formula  space group  functional  reflectance (450 nm) [%]  reflectance (550 nm) [%]  reflectance (633 nm) [%]  reflectance (650 nm) [%]
PaCuGeO  P4/nmm, tetragonal  DFT-r2SCAN  38  52  59  60
La₂RhIrP₂O₂  P4̄m2, tetragonal  DFT-r2SCAN  34  36  29  28
Y₂AgSi₃ (yttrium silver silicide)  Imm2, orthorhombic  DFT-r2SCAN  48  46  49  50
HfTi2PdN  P4/mmm  DFT-r2SCAN  51  48  49  50
Sc₅Pd₆In intermetallic  Immm, orthorhombic  DFT-r2SCAN  29  38  53  57
TaAu₅ intermetallic  P4/mmm, tetragonal  DFT-r2SCAN  47  58  72  73
PdSi₄P₄  P1, triclinic  DFT-r2SCAN  46  44  42  42
Cr₄InGeC₂  P6̄m2, hexagonal  DFT-r2SCAN  50  50  51  51
ordered Mg₂In₀.₅Ga₀.₅  P4/mmm, tetragonal  DFT-r2SCAN  71  60  36  30
La2Ag15In2  R-3m  DFT-r2SCAN  55  66  72  73
Nb₅RhIr₄ intermetallic  P4/mmm, tetragonal  DFT-r2SCAN  62  58  54  53
Ca₃Zn₄Sn₄ intermetallic  Immm, orthorhombic  DFT-r2SCAN  62  60  59  58